Computed values

Task: estimate the CCSD(T) embedded in RPA+ result for He_i migration in zinc-blende gallium antimonide (neutral) (remark: The region's orbitals weren't clearly set apart from the rest in both structures, so the two regions may not be alike).
Answer: 3D migration barrier 0.58 eV

Q: What does r2SCAN+rVV10 with HSE06 band edges give for Cu vacancy in BaYCuSe3 (Cmcm) (in the growth that favours it most)?
A: The E_form at the VBM (q = +1) is 1.17 eV, the E_form at the VBM (q = 0) is 0.73 eV and the E_form at the VBM (q = -1) is 0.77 eV.

Q: What does r2SCAN+rVV10 with HSE06 band edges give for Fe on W's site in WMoS4 (P-3m1) (in the growth that favours it most) (remark: further charges may be stable)?
A: The E_form at the VBM (q = +1) is 2.00 eV, the E_form at the VBM (q = 0) is 2.32 eV, the E_form at the VBM (q = -1) is 2.88 eV and the E_form at the VBM (q = -2) is 4.39 eV.

Q: What does DFT-r2SCAN give for a neutral B vacancy in Mg2CrRh5B2 (P4/mbm) (B-rich)?
A: The defect formation energy without geometry optimisation is 1.87 eV and the net magnetic moment change Δμ is 0.3 Bohr magnetons.

Task: estimate the DFT-r2SCAN result for the (101) face of tetragonal TiAu (P4/mmm) (TiAu-terminated, with TiAu beneath).
Answer: mean of the two principal surface stresses (tension positive) 1.7 N/m

Task: estimate the DFT-r2SCAN result for the (11-20) face of hexagonal Sc2Al (P6_3/mmc) (Sc2Al-terminated, with Sc2Al beneath).
Answer: mean of the two principal surface stresses (tension positive) 1.3 N/m

Task: estimate the DFT-r2SCAN result for the (110) face of orthorhombic strontium hafnate (Cmcm) (terminated by 2 O, with O beneath).
Answer: average surface energy of the two slab faces 1.43 J m⁻², filled surface-state position with respect to the VB maximum 0.43 eV and isotropic part of the mean tensile surface stress 1.3 N/m

Q: What does DFT-HSE06 give for a random alloy of Ga0.364Al0.636As (F-43m)?
A: The computed VBM–CBM gap is 2.07 eV.

Q: What does r2SCAN+rVV10 with HSE06 band edges give for a barium self-interstitial in orthorhombic BaY2Te4 (Pnma) (growth conditions most conducive to defect formation) (remark: further charges may be stable)?
A: The E_form (EF at midgap) is 2.18 eV.

Task: estimate the DFT-HSE06 result for the (010) face of orthorhombic Mg3HgSe4 (Pmn2_1) (MgHgSe2-terminated, with Mg2Se2 beneath, from the bulk band edges).
Answer: electron affinity χ 4.17 eV

Q: What does DFT-r2SCAN give for trigonal palladium metaarsenate (P-31m)?
A: The E_form is -1.09 eV atom⁻¹.

Task: estimate the DFT-HSE06 result for Sb vacancy in InAl4Sb5 (Imm2) (site 2b at 0 0.5 0.22) (remark: further charges may be stable).
Answer: (+/−) defect level above the top of the valence band 0.73 eV, (+/−) defect level below the bottom of the conduction band 0.87 eV, (−/3−) defect level above the top of the valence band 1.41 eV and (−/3−) defect level below the bottom of the conduction band 0.19 eV

Task: estimate the DFT-r2SCAN result for the dilute limit of Mn doping in η′-Cu6Sn5 (remark: it replaces Cu; with a chemical potential of 0.0 eV for the replaced atom).
Answer: ΔH_sol (elemental solute reference) -0.06 eV

Q: What does DFT-r2SCAN give for the (011) face of orthorhombic AgInTiS3 (Cmcm) (S-terminated, with S and In beneath)?
A: The mean of the two principal surface stresses (tension positive) is 0.2 N/m.

Task: estimate the DFT-r2SCAN result for the (001) face of monoclinic silver tellurate (C2/c) (terminated by a half-occupied layer of Ag, with O beneath).
Answer: mean of the two principal surface stresses (tension positive) -0.1 N/m

Q: What does r2SCAN with HSE06 band edges give for O vacancy in monoclinic Y2O3 (C2/m) (site 4i at 0.03 0 0.66) (remark: further charges may be stable)?
A: The (−/2−) defect level above the top of the valence band is 5.41 eV and the (−/2−) defect level below the bottom of the conduction band is 0.19 eV.